Simulation summary

- ordered Cd₀.₅Zn₀.₅Cl₂ (C2/m): MACE-MPA-0+D3(BJ) (machine-learned potential) (remark: without LO-TO splitting) top zone-centre optical mode 244 cm-1
- Al6P2As3Sb (Cm): DFT (PBE) (remark: without LO-TO splitting) top zone-centre optical mode 397 cm-1
- 2H-PbI2 (P-3m1), sheet, 1 layer: PBE+D3(BJ) (remark: without LO-TO splitting) top zone-centre optical mode 124 cm-1
- graphite (carbon) (P6₃/mmc), ultrathin sheet, 3 layers: rev-vdW-DF2 (remark: without LO-TO splitting) top zone-centre optical mode 1566 cm-1
- NbTiHfN₃ (Imm2): MACE-MPA-0 (machine-learned potential) (remark: without LO-TO splitting) top zone-centre optical mode 525 cm-1
- NiFeMn₂ (P4/mmm): DFT (PBEsol) (remark: without LO-TO splitting) top zone-centre optical mode 299 cm-1
- ordered W₀.₅Mo₀.₅N (P3m1): PET-MAD-S 1.6 (machine-learned potential) (remark: without LO-TO splitting) top zone-centre optical mode 724 cm-1
- PdNiAgIn2 (P3m1): SevenNet-0 (machine-learned potential) (remark: without LO-TO splitting) top zone-centre optical mode 189 cm-1
- ordered Ga₀.₈Al₀.₂P (I4̄): PET-OMAD-S (machine-learned potential) (remark: without LO-TO splitting) top zone-centre optical mode 420 cm-1
- ordered InTe₀.₅Se₀.₅ (P3m1): PET-MAD-S 1.6+D3(BJ) (machine-learned potential) (remark: without LO-TO splitting) top zone-centre optical mode 219 cm-1
- RuCuAl4 (I422): DFT (PBEsol) (remark: without LO-TO splitting) top zone-centre optical mode 367 cm-1
- Sn₂CuAu (P3̄m1): PET-OMAD-S (machine-learned potential) (remark: without LO-TO splitting) top zone-centre optical mode 208 cm-1
- ordered Mg₀.₈Cd₀.₂S (I4̄m2): PET-OMAD-S (machine-learned potential) (remark: without LO-TO splitting) top zone-centre optical mode 398 cm-1
- InGaNSb (P3m1): DFT (PBEsol) (remark: without LO-TO splitting) top zone-centre optical mode 534 cm-1
- ordered AlP₀.₄As₀.₆ (I4̄m2): PET-OMat-S (machine-learned potential) (remark: without LO-TO splitting) top zone-centre optical mode 444 cm-1
- LuLa₃O₆ (Cm): SevenNet-l3i5 (machine-learned potential) (remark: without LO-TO splitting) top zone-centre optical mode 537 cm-1
- ordered Ba₂Hg₀.₅Cd₀.₅Sn (R3̄m): DFT (PBE) (remark: without LO-TO splitting) top zone-centre optical mode 90 cm-1
- NbTaCN (Imm2): PET-MAD-S 1.6 (machine-learned potential) (remark: without LO-TO splitting) top zone-centre optical mode 675 cm-1
- TiCrSe2 (P-3m1): PET-OMat-S (machine-learned potential) (remark: without LO-TO splitting) top zone-centre optical mode 235 cm-1
- HgCd₂SeTe₂ (P3m1): DFT-LDA (remark: without LO-TO splitting) top zone-centre optical mode 174 cm-1
- BiSnSbTe₄ (R3m): optB88-vdW (remark: without LO-TO splitting) top zone-centre optical mode 151 cm-1
- CdInAlO4 (R3m): DFT (PBE) (remark: without LO-TO splitting) top zone-centre optical mode 649 cm-1
- YScN2 (C2/m): DFT (PBEsol) (remark: without LO-TO splitting) top zone-centre optical mode 610 cm-1
- NiCoFe (I4mm): SevenNet-0 (machine-learned potential) (remark: doubtful: it relaxed to a cell whose proportions differ from the given one's by over 8%; without LO-TO splitting) top zone-centre optical mode 239 cm-1